{"compound": "orthorhombic ScPb2TaO6", "space_group": "No. 25", "method": "r2SCAN", "remark": "doubtful", "hole effective mass m_h* harmonically averaged over directions [m_e]": 0.719}
{"compound": "orthorhombic cobalt monosilicide (CoSi)", "space_group": "No. 62", "method": "PBE", "atomic volume [Å³/atom]": 11.7}
{"compound": "trigonal B2NSb", "space_group": "No. 156", "method": "LDA", "atomic volume [Å³/atom]": 11.5}
{"compound": "hcp elemental magnesium", "system": "-2% biaxial strain parallel to (0001)", "expt.": "unstrained Mg (hex, P63/mmc): band gap 0 eV (a metal, no gap)", "method": "PW91", "computed band gap E_g [eV]": 0.00}
{"compound": "CdSc2Te4", "space_group": "I-4", "method": "PBE", "hole effective mass m_h* harmonically averaged over directions [m_e]": 2.465}
{"compound": "trigonal Al2B4N5P", "space_group": "No. 164", "method": "PBE+D3(BJ)", "average DOS within approximately ±0.4 eV of the Fermi level [states/eV per atom]": 0.230}
{"compound": "rhombohedral ordered Sr0.5Ca0.5F2", "space_group": "No. 166", "system": "+3% biaxial strain parallel to (0001)", "method": "PET-OMAD-S (machine-learned potential)", "E_strain [meV per atom]": 9.445, "average in-plane normal stress (+ tensile, − compressive) [GPa]": 3.316}
{"compound": "trigonal ScInAlN3", "space_group": "No. 156", "system": "under +5.4% shear between [1-100] and [0001]", "method": "PBE", "mean NN distance [Å]": 2.141, "shortest bond length from In to its first coordination sphere [Å]": 2.217, "maximum distance from In to its first-shell neighbors [Å]": 2.385}
{"compound": "molybdenum(IV) telluride (MoTe2)", "system": "nanosheet, in-plane strain: -0.5%, biaxial", "method": "PBE", "ionization potential [eV]": 4.81}
{"compound": "WTaC2", "space_group": "P4/mmm", "system": "on the lattice of NbTaC2", "method": "PBE", "mean NN distance [Å]": 2.238, "average W-site bond length (6 nearest neighbors) [Å]": 2.240}
{"compound": "trigonal MoSeTe", "space_group": "No. 156", "method": "PET-MAD-S 1.6+D3(BJ) (machine-learned potential)", "atomic volume [Å³/atom]": 23.0}
{"compound": "Ta2Nb2AsP3", "space_group": "Cm", "system": "-2.4% biaxial strain in the (010) plane", "method": "PET-MAD-S 1.6 (machine-learned potential)", "atomic volume [Å³/atom]": 15.8}